Compound	Symmetry	Case	Functional	Reduction potential vs. Mg [V]	Gravimetric magnesium storage capacity in the initial reduction step [mAh/g]	Anodic limit vs. Mg [V]	Mg capacity of the first oxidation step [mAh/g]
MgRh6Ge3P	P-6m2	metal: Mg	r2SCAN meta-GGA	0.38	33	0.56	60